compound & symmetry & case & theory & lowest static phonon frequency in the superlattice at 1200 K (SCPH, PBEsol-corrected potential) [cm^-1] & static ω_min of the cell-doubling modes (SCPH, 1200 K, PBEsol-corrected potential) [cm^-1] & static frequency of the lowest zone-center optical phonon at 1200 K (SCPH, PBEsol-corrected potential) [cm^-1] & degree of anharmonicity σ at 1200 K from SCPH, as relaxed with a machine-learning potential corrected to PBEsol & SCPH volume V at T = 1200 K using an interatomic potential corrected to PBEsol [Å³ per atom] & SCPH phonon free energy at 1200 K using a machine-learned potential corrected to PBEsol [meV/atom] \\
\hline
tetragonal Ba3O2Te & I4/mmm, No. 139 & temperature: 1200 & self-consistent phonons (a learned potential corrected by PBEsol, on DFT's structure as the potential relaxed it when warm) & -7 & 20 & 44 & 0.57 & 29.33 & -625.5 \\